formula & space group & system & method & remark & result \\
\hline
Nb2CN & P-6m2 & antimony on the niobium site, doped with 12.5% antimony & PBE & doubtful & density of states within about 0.4 eV of the Fermi level 0.474 states/eV per atom \\
MoSeTe & P-3m1 & neutral Te vacancy, 24-atom cell, from the pure elements & rev-vdW-DF2 & - & formation energy 2.5 eV \\
PtNi3GeSi & P3m1 & - & PBEsol & - & lattice constant a 3.933 Å; lattice constant c 11.17 Å \\
B20 cobalt monosilicide & P213 & (001) surface, thickness t = 4.4 Å & PW91 & doubtful: it includes the strain energy of another functional's geometry & surface energy 1.8 J/m² \\
Al2InGa3Sb6 & Cm & (010) surface, 13.1 Å film & HSE03 & - & ionization potential 4.9 eV \\
Ti4C3N & Pm-3m & oxygen on the nitrogen site, site fraction 1/4 & PBEsol & - & density of states within about 0.4 eV of the Fermi level 0.263 states/eV per atom \\
PdNi4 & R-3m & - & MACE-MPA-0 (machine-learned potential) & - & lowest optical phonon at the zone centre (negative if imaginary) 76.35 cm⁻¹ \\
LiO4I & I41/a & - & PBEsol+D3 & doubtful: it relaxed to a cell whose proportions differ from the given one's by over 8% & hole mass (harmonic mean over directions) 4.292 m_e; shear modulus (Hill average) 10.27 GPa; Young's modulus (Hill average) 28.47 GPa; elastic constant C11 69.98 GPa; elastic constant C12 38.72 GPa \\
InBi (indium monobismuthide) & P4/nmm & (100) surface, thickness t = 9.7 Å & PBE & doubtful: it includes the strain energy of another functional's geometry & surface energy 0.4 J/m² \\
Hf2Ga & I4/mcm & (101) surface, thickness t = 10.4 Å & PBE & - & surface energy 1.8 J/m² \\
FeCoB & Ima2 & (010) surface, thickness t = 10.1 Å & PET-OMat-S (machine-learned potential) & - & surface energy 3.2 J/m² \\
CsInTe3 & P21/c & - & PET-OMat-S (machine-learned potential) & - & lowest optical phonon at the zone centre (negative if imaginary) 13.09 cm⁻¹ \\